DFT results

According to r2SCAN+rVV10, at 0 K, by one route, wurtzite-derived Mg2SbN3 has a spontaneous polarization of 122.1 μC cm⁻².